rev-vdW-DF2//r2SCAN+rVV10 gives the reaction 1/2 H2(g) → H(surface) on copper (110) surface, bare before adsorption, with 16.7 × 10¹⁴ H atoms/cm² adsorbed (0.72 nm² cell) (remark: r2SCAN+rVV10 missed its lab check; a rebuilt layer, which a real surface needn't reach) an avg. reaction energy, zero to current coverage of -0.08 eV and a coverage-averaged reaction energy, 11.2 nm⁻² → this coverage of 0.10 eV.
rev-vdW-DF2 predicts that acac adsorbed on Si-terminated MnP-type RhSi(011) (axes b < a < c) (acac: acetylacetonate) has a Bader charge on the adsorbate (net) of -1.58 e, a ΔΦ upon adsorption (1 adsorbate per 1.58 nm²) of -0.21 eV and a harmonic ν_max of the adsorbate of 3047 cm-1.
DFT-r2SCAN predicts that the 24 Ga atoms in low-density a-InGaZnO4 (ρ = 4.75 g/cm³) (defect-free, quenched sample 3) (remark: not checked against measurements; a learned potential made the glass) has an average initial-state Ga 1s binding energy shift of the 23 atoms coordinated by 4 O, relative to the average over all Ga atoms of 0.01 eV.
ωB97X-D3(BJ) gives the reactant complex of the gas-phase reaction Hf(CH3)2Cp2 + Si(OH)(OSiH3)3 → Hf(OSi(OSiH3)3)(CH3)2Cp + CpH (singlet; second reactant: a molecular model of a lone silanol; surface modeled: silica) a molar entropy at 298 K and 1 bar referenced to the isolated reactants of -198.9 J/(mol K) and a Hirshfeld partial charge summed over the first reactant's atoms of 0.06 e.
RPBE + dilute-defect thermodynamics predicts that the Au_i defect in AlAu in P2_1/m (cell with β = 92°) (remark: not checked against measurements) has an E_f,eff (low T, stoichiometric composition) of 1.70 eV.
DFT-r2SCAN gives the (001) surface of WSi2 in I4/mmm (C11b structure, 15.6 Å slab, relaxed in the 1×1 cell, cut between atomic planes 1.32 Å apart, with Si outermost on both sides, for the W atom 1.25 Å below the outermost atom) a z − z_bulk (z along the outward surface normal) of -0.03 angstrom, a lateral atomic relaxation from the bulk-truncated position of 0.00 angstrom, a Bader effective charge Q of 0.04 e and a minimum W-Si distance of 2.558 angstrom.
ωB97X-D3(BJ) gives the gas-phase abstraction Mo(PhEt)2 + OH → Mo(cyclo[C(CHCH3)CHCHCHCHCH])(PhEt) + H2O (PhEt: ethylbenzene) a Mo Hirshfeld charge (first product) of 0.27 e, a length of the newly formed O–H bond in the second product of 0.96 angstrom, a MBO of the newly formed O–H bond in product 2 of 1.00 and a q(O) (Hirshfeld, second product) of -0.33 e.
r2SCAN-D4//ωB97X-D3(BJ) predicts that the gas-phase dissociative electron attachment e⁻ + SiH(NHtBu) → Si(NHtBu)⁻ + H (remark: not checked against measurements; a ground state's spin is unsure) has a minimum energy thermochemically required for the reaction at 0 K of 2.85 eV.
RPBE predicts that B substituting for Si at the coincidence interface of tetragonal MoSi2(110) with Ti-terminated TiN(111) (one solute atom per 0.71 nm², matched at 4:9 surface cells, rotated by 0.1°, TiN strained by 0.9% and 0.6%) (remark: the same calculation in r2SCAN missed its lab check; an idealized interface, with no sites tried inside the TiN; the conductor would break within itself first) has a solute-induced change in the work of separation per solute atom in the Rice-Wang model, solute on the TiN side after fracture (negative = embrittling) of 1.06 eV.
HSE06 + a hydrogenic model with r2SCAN's band mass predicts that the Si_Cu defect in Cu2O (cuprous oxide) in Pn-3m (remark: spin-orbit coupling matters here, and is left out) has a donor level (+/0) above Ev of 1.88 eV and a donor level (+/0) below Ec of 0.15 eV.
B2GP-PLYP-D3(BJ)//ωB97X-D3(BJ) predicts that the gas-phase dissociative ionization e⁻ + CoH → Co⁺ + H + 2 e⁻ (remark: not checked against measurements; the double hybrid and the other functionals disagree; spin-contaminated; an electronic state is unsure) has a minimum energy thermochemically required for the reaction at 0 K of 9.26 eV.
r2SCAN+rVV10 gives the band of the rock of CH3 bonded to C (the 2nd highest in wavenumber of 3 such; 2 modes per cell) at the reacting site after the step O-H* + Hf(NEtMe)4 → O-Hf(NEtMe)3* + HNEtMe on hydroxylated α-cristobalite SiO2(101) (single silanols, 4.9 OH/nm²) (1.6 nm² cell) (remark: such values missed their lab check in r2SCAN+rVV10; the product may have lower forms) a lowest harmonic frequency in the band of 889 cm-1 and an upper end of the band's harmonic frequency range of 899 cm-1.
DFT-PBEsol gives the band of the Si-N stretch of NH2 bonded to Si (mixed with the motion of the slab's own bonds; 3 modes per cell) on β-Si3N4(10-10) with 4.5 NH2 and 4.5 NH per nm² (1.3 nm² cell) (remark: not checked against measurements) an integrated IR absorption intensity per cell, polarised along the surface normal of 200 km/mol.
HSE06 on r2SCAN+rVV10 geometries gives (Lu,Ta)-codoped HfO2 in the non-polar Pbcn phase, with Lu on 3.12% and Ta on 3.12% of cation sites (stress-free, one quasi-random Hf30LuTaO64 cell) (remark: not checked against measurements) an energy above the polar orthorhombic phase (Pca2_1) of -7.7 meV per formula unit.
r2SCAN+rVV10 with PBEsol's Born charges and ε∞ gives BaTiO3 perovskite with 1 Ba on Ti sites and 1 oxygen vacancy per 8 f.u. (lowest arrangement found, stress-free, space group Cm, pseudocubic axes a ≤ b ≤ c, single domain at 0 K and fixed strain) (remark: this method missed its lab check; a very soft mode makes the permittivity uncertain along one axis; the cell is polar, so this may be a frozen ferroelectric's response) a minimum principal static relative permittivity of 17.6, a second-largest eigenvalue of the total (electronic + ionic) dielectric tensor of 54.9 and a static dielectric constant εs (largest principal component) of 82.6.
DFT-HSE06 gives Si_W defect in a free-standing 2H-WS2 monolayer (remark: such values missed their lab check) an acceptor level (0/−) above Ev of 1.28 eV, an acceptor level (0/−) below Ec of 1.08 eV, a charge-state transition energy E(0/-1) on the absolute vacuum scale of -4.83 eV, a double acceptor level (−/2−) above Ev of 2.07 eV, a double acceptor level (−/2−) below Ec of 0.29 eV and a charge-state transition energy E(-1/-2) on the absolute vacuum scale of -4.04 eV.